Computed values

We ran LAK on r²SCAN geometries on a Zn atom (neighbours O at 1.94, 2.00 and 2.03 Å; nearest metal Zn at 2.74 Å; 2.17 Å from the defect) at an O vacancy holding one H (charge 0; as H on metal; the missing O was bonded to 3 In and 1 Zn; nearest metals In at 1.8 Å, Zn at 2.2 Å, In at 2.5 Å, In at 2.7 Å and In at 2.8 Å) in low-density a-InGaZnO4 (ρ = 5.53 g/cm³) (remark: not checked against measurements; a learned potential made the glass; it may ionize in a larger cell; the isotropic part lacks core polarization; this form is never the stable one in HSE06) and found that its ⁶⁷Zn Fermi contact coupling constant is 248 MHz, its smallest-magnitude principal value of the ⁶⁷Zn hyperfine tensor is 235 MHz, its principal ⁶⁷Zn HFCC (middle in magnitude) is 239 MHz and its ⁶⁷Zn hyperfine principal value (largest in magnitude) is 270 MHz. When Ta(NH)F2* on the N-terminated ε-TaN(10-11) surface is calculated with RPBE//rev-vdW-DF2 (remark: the same calculation in rev-vdW-DF2 missed its lab check), the formation energy w.r.t. Ta(s) + HF(g) + NH3(g) + H2(g) is -4.48 eV. We ran r²SCAN-D4//ωB97X-D3(BJ) on the gas-phase oxidative addition Pt(CH2CHCH2)2 + H2 → PtH2(CH2CHCH2)2 (remark: the same calculation in ωB97M-V missed its lab check on activation energies) and found that its enthalpy barrier at 298 K with respect to the free reactants on the singlet potential energy surface is 65.2 kJ/mol. We ran r²SCAN+rVV10 on zirconium-doped, cation-deficient Al0.75Sc0.25N, hexagonal BN-like polymorph with planarity enforced, 18.8% dopant and 6.25% compensating vacancies on cation sites (stress-free, one quasi-random Al24Sc12Zr9N48 cell) and found that its effective coordination number (ECN) of N is 4.0 and its average bond length of N is 2.023 Å. We ran optB88-vdW//rev-vdW-DF2 on the reaction SiI3N(CH3)2* → SiI2N(CH3)2* + I* on Si-terminated C54-TiSi2(111) (remark: the same calculation in rev-vdW-DF2 missed its lab check) and found that its activation energy from the adsorbed reactant is 0.29 eV and its transition-state energy relative to the gas-phase reactant is -0.72 eV. We ran DFT (r2SCAN) on Heusler Pd2ScAl (Fm-3m) (remark: not checked against measurements; the lattice has imaginary phonons at 295 K in one or more functionals) and found that its spin-summed Fermi surface area is 31.8 Å⁻², its Fermi velocity averaged over the Fermi surface is 6.95 ×10⁵ m/s and its electronic density of states at the Fermi energy, N(E_F) is 0.466 states/(eV atom). We ran ωB97M-V//r²SCAN+rVV10 on Si(OH)(OtBu)3 adsorbed on α-cristobalite SiO2(101) with 4.9 single silanols per nm² (coverage 0.61 per nm², intact) (remark: the same calculation in r2SCAN+rVV10 missed its lab check) and found that its adsorption energy E_ads (negative = exothermic) is -1.55 eV. When a Ga atom (neighbours O at 1.83, 1.83, 1.85 and 1.89 Å; nearest metal Ga at 3.06 Å; 2.13 Å from the defect) at an O vacancy (charge +2; the missing O was bonded to 3 In and 1 Ga; nearest metals In at 2.1 Å, Ga at 2.1 Å, In at 2.4 Å, In at 2.7 Å and Ga at 3.1 Å) in amorphous In-Ga-O with In:Ga = 2:1 is calculated with DFT (r2SCAN) (remark: such values missed their lab check; a learned potential made the glass; the sign means little, as η is near 1), the NQCC C_Q for Ga-71 is -9.0 MHz and the electric-field-gradient (EFG) asymmetry η is 0.97. When an O atom (bonded to 1 In, 1 Ga and 1 Zn; to 1 In, 1 Ga and 2 Zn without the defect; 1.61 Å from the defect) at interstitial H (charge +1; as a hydroxyl; nearest metals Zn at 2.3 Å, Ga at 2.4 Å, Ga at 2.7 Å, Zn at 2.9 Å and Zn at 3.1 Å) in amorphous In-Ga-Zn oxide (In:Ga:Zn = 1:1:2) is calculated with HSE06 on r²SCAN geometries (remark: such values missed their lab check; a learned potential made the glass; includes a lasting rearrangement of the glass), the ¹⁷O quadrupole coupling C_Q (eQV_zz/h) is -4.23 MHz. We ran hybrid DFT (HSE06) on Ni adsorbed on free-standing single-layer InSe (remark: the same atoms are lower as another defect; such sites, shapes and spins missed their lab check) and found that its q_Bader(Ni), charge state -1 is 0.38 e. We ran r²SCAN on r²SCAN+rVV10 geometries on a Cl atom (bonded to 2 Al of the surface) of reacted HfCl4 (split into Cl3Hf (on F and O) and Cl (on Al)) on Al2O3 (amorphous, 7.2 surface F per nm²) (coverage 0.90 per nm²) (remark: one small patch, and a learned potential made the glass; the surface is metastable, as it has a lower form; other products may be lower) and found that its net Bader charge of the chlorine atom in the ground state is -0.82 e, its net Bader charge of the core-ionized chlorine atom, core-hole charge included is -0.02 e and its adsorbate Bader electron gain in the core-hole state (overstates charge transfer) is 0.16. We ran CCSD(T)//ωB97X-D3(BJ) on the gas-phase ion-pair formation e⁻ + TaCl(OEt) → Ta(OEt)⁺ + Cl⁻ + e⁻ (remark: not checked against measurements; a ground state's spin is unsure) and found that its thermochemical threshold at 0 K is 8.34 eV.